When Mg2NiRh2PdZn2 (#115) is calculated with DFT (r2SCAN), the magnesium electric field gradient (Vzz) is -0.10 ×10²¹ V/m², the EFG asymmetry parameter η at the Mg site is 0.96, the magnitude of the Mg quadrupole coupling constant is 0.493 MHz, the highest Mg NQR frequency is 0.131 MHz, the nickel electric field gradient (Vzz) is -0.29 ×10²¹ V/m² and the EFG asymmetry parameter η at the Ni site is 0.00.

We ran r2SCAN+SOC on YBr2F (Immm) and found that its SOC-induced valence-band spin splitting is 0.00 meV, its k-linear spin-splitting coefficient of the valence band is 0.00 eV Å, its spin splitting of the conduction band is 0.00 meV and its SOC-induced spin-splitting parameter α (conduction band) is 0.00 eV Å.

We ran DFT (r2SCAN) on Ti6RhGa5 (#71) and found that its net magnetic moment μ is 0.00 μB per atom.

We ran DFT (r2SCAN) on Nb2V3Si4 (#14) and found that its bulk modulus B is 198 GPa.